Formula, Symmetry, Case, Method, Remark, Substitution energy [eV]
SrIr2In2, I4/mmm, "Al substituting for In, 1 in 10", r2SCAN+SOC, doubtful: it includes the strain energy of another functional's geometry, -0.59
Sc2CrC2, "C2/m, #12", "Lu incorporated on the Sc sublattice (4-fold site), on 1 of 12 sublattice sites", DFT-r2SCAN, -, 0.22
YSc4CuS8, R3m, "P substituting for S (next to 1 Cu and 3 Sc), 1 in 16", DFT-PBEsol, -, 2.59
Zr3AlC2 MAX phase, P63/mmc, "Hf substituting for Zr (3-fold site), 1 in 24", r2SCAN-L, doubtful: it includes the strain energy of another functional's geometry, -0.08
Chevrel-phase Mo6BiSe8, -, "S incorporated on the Se sublattice (4-fold site), on 1 of 16 sublattice sites", DFT-PBEsol, -, -0.33
HfOsP, "P31m, #157", "As incorporated on the P sublattice (next to 6 Hf and 3 Os), on 1 of 9 sublattice sites", SCAN, doubtful: it includes the strain energy of another functional's geometry, 0.91
Sn3Ge5Si4, "Cm, #8", "In incorporated on the Sn sublattice (next to 3 Ge and 1 Sn), on 1 of 9 sublattice sites", DFT (LDA), doubtful: it includes the strain energy of another functional's geometry, 0.33
Ru2Al3, "I4/mmm, #139", "Ti incorporated on the Ru sublattice, on 1 of 10 sublattice sites", DFT-PBEsol, -, 0.95
SrPb3Ti4O12, "Amm2, #38", "In incorporated on the Pb sublattice (site 1 of 3), on 1 of 6 sublattice sites", AM05, doubtful: it includes the strain energy of another functional's geometry, 1.05
nickel monoaluminide, "I4_1/amd, #141", "Zn incorporated on the Al sublattice, on 1 of 18 sublattice sites", DFT-PBEsol, -, 0.71
Zn7Al, Fm-3m, "Hg substituting for Al, 1 in 4", DFT-PBEsol, -, 0.37
ZrPt5As, P4/mmm, "Sn substituting for As, 1 in 4", vdW-DF3-opt2, doubtful: it includes the strain energy of another functional's geometry, -0.43
BiNiF6, "R-3, #148", "Cd incorporated on the Ni sublattice, on 1 of 4 sublattice sites", DFT-PBEsol, doubtful: it relaxed to a cell whose proportions differ from the given one's by over 8%, -0.73
double perovskite strontium aluminum tantalate, -, "Ga incorporated on the Al sublattice, on 1 of 4 sublattice sites", DFT-PBEsol, -, 3.22
Zr2InN MAX phase, -, "S incorporated on the N sublattice, on 1 of 8 sublattice sites", MACE-MPA-0 (machine-learned potential), -, 1.41
MoSi2-type Ti2Pd, I4/mmm, "Ir substituting for Ti, 1 in 18", DFT-PBEsol, -, -0.08
Au2Sn3, "R-3c, #167", "Pt incorporated on the Au sublattice, on 1 of 12 sublattice sites", DFT-HSE06, -, -1.19
Cu3Sn, "P6_3/mmc, #194", "Ir incorporated on the Sn sublattice, on 1 of 6 sublattice sites", DFT (LDA), doubtful: it includes the strain energy of another functional's geometry, 0.87
TiO, P-62m, "Pt substituting for Ti (6-fold site), 1 in 18", DFT-HSE06, -, 6.80
La9Ru4In5, I4/mmm, "Zn substituting for In (8-fold site), 1 in 10", DFT-r2SCAN, -, 0.94
RbAuC2, "P4/mmm, #123", "Ba incorporated on the Rb sublattice, on 1 of 8 sublattice sites", optB88-vdW, doubtful: it includes the strain energy of another functional's geometry, -0.79
LaCu2Sb2Se2O4, "Fmmm, #69", "Ni incorporated on the Cu sublattice, on 1 of 6 sublattice sites", DFT-r2SCAN, doubtful: it includes the strain energy of another functional's geometry, 0.09
Sn3S3Se2Te, P1, "Sb substituting for Te, 1 in 4", PET-OMat-S+D3(BJ) (machine-learned potential), -, 0.43
rock-salt zirconium carbide, -, "Mn incorporated on the Zr sublattice, on 1 of 16 sublattice sites", DFT-PBEsol, -, 3.89
MgLa3Al2, "P-3m1, #164", "Sr incorporated on the La sublattice (next to 4 Al and 4 Mg), on 1 of 18 sublattice sites", DFT-HSE06, doubtful: it includes the strain energy of another functional's geometry, 0.66
Sc2TiZnN, P2/m, "Ga substituting for Zn, 1 in 6", DFT-PBEsol, -, -0.97
KNbO3, Pm, "Al substituting for Nb, 1 in 8", DFT-r2SCAN, doubtful: it includes the strain energy of another functional's geometry, 4.98
potassium hydrogen sulfide, "Cmcm, #63", "P incorporated on the S sublattice, on 1 of 8 sublattice sites", PBEsol+D3(BJ), doubtful: it includes the strain energy of another functional's geometry, 3.13
RuIr3, "P6_3/mmc, #194", "Co incorporated on the Ru sublattice, on 1 of 6 sublattice sites", SevenNet-l3i5 (machine-learned potential), -, 0.03
ordered Ta0.25Nb0.75W0.75Mo0.25, "R3m, #160", "vanadium incorporated on the Ta sublattice, on 1 of 4 sublattice sites", DFT-r2SCAN, -, 0.16
NiCu2Sn4, R-3m, "Co substituting for Cu, 1 in 8", DFT-r2SCAN, -, -0.01
Sr2HfPt4Ge3, C222, "Co substituting for Pt (site 1 of 3), 1 in 12", DFT-r2SCAN, -, 0.87